We ran r²SCAN on TbPtP (P-6m2) and found that its imaginary dielectric function ε_2 (interband only) at 3 eV is 8.5 and its imaginary dielectric function ε_2 (interband only) at 5 eV is 11.
When the 193Ir Mössbauer spectrum of Sc₃IrSi₃ (No. 62) is calculated with r²SCAN, the iridium isomer shift referenced to metallic iridium is 0.30 mm/s.
When Mg₃Pd₂Ga₇ (No. 166) is calculated with r²SCAN, the imaginary dielectric function ε_2 (interband only) at 0.5 eV is 176, the imaginary dielectric function ε_2 (interband only) at 0.75 eV is 94, the imaginary dielectric function ε_2 (interband only) at 1 eV is 49, the imaginary dielectric function ε_2 (interband only) at 1.25 eV is 32, the imaginary dielectric function ε_2 (interband only) at 1.5 eV is 28 and the imaginary dielectric function ε_2 (interband only) at 2 eV is 24.
We ran r²SCAN on Cs3BaMg2F9 (P-3m1) and found that its occupation n_5p per Cs atom is 5.9, its centroid of the occupied Cs 5p PDOS (E_VBM = 0) is -4.57 eV, its occupation n_5p per Ba atom is 5.9, its centroid of the occupied Ba 5p PDOS (E_VBM = 0) is -8.78 eV, its occupation n_2p per F atom is 5.8 and its centroid of the occupied F 2p PDOS (E_VBM = 0) is -0.89 eV.
We ran r²SCAN on Ba₃B₂N₄ (No. 19) and found that its slope of E_g versus pressure is -6.8 meV/GPa, its calculated ∂E_g/∂(ln V) is 0.41 eV, its calculated direct-gap volume deformation potential a_V is 0.11 eV and its bulk modulus (K) is 59.3 GPa.
When La₅SnSb₄ (No. 87) is calculated with r²SCAN+rVV10, the K_0 is 55 GPa.
We ran r²SCAN+rVV10 on KNaTe (No. 62) and found that its elastic shear modulus is 11.8 GPa, its tensile modulus is 29.8 GPa, its Poisson's coefficient ν is 0.26, its crystallographic density D_x is 3.16 g/cm3, its bulk modulus (K) is 20.0 GPa and its universal anisotropy factor A_U is 0.34.
When LaPSe (No. 62) is calculated with r²SCAN+rVV10, the electron effective mass along a is 0.34 m₀, the electron mass parallel to the b-axis is 0.38 m₀ and the m_e*[001] is 0.65 m₀.
When CaAg₂GaAl (No. 44) is calculated with r²SCAN, the K_0 is 64 GPa.
When RbMg₄Tl₅ (No. 123) is calculated with r²SCAN, the unscreened plasma frequency is 5.99 eV, the v_F,rms is 10.5 ×10⁵ m/s, the ρ·λ is 16.0 ×10⁻¹⁶ Ω m², the plasma frequency along the direction where it is lowest is 2.29 eV, the ħω_p (max) is 7.16 eV and the electrical resistivity times electron mean free path (ρ·λ) for transport along the best axis is 11.7 ×10⁻¹⁶ Ω m².
When NbMnAs (Pnma) is calculated with r²SCAN, the formation energy from the elements is -0.5 eV atom⁻¹.
When Na₃SnSi₃O₉F (No. 12) is calculated with r²SCAN, the occupation n_2p per O atom is 5.2, the centroid of the occupied O 2p PDOS (E_VBM = 0) is -2.34 eV, the occupation n_2p per F atom is 5.8 and the centroid of the occupied F 2p PDOS (E_VBM = 0) is -1.25 eV.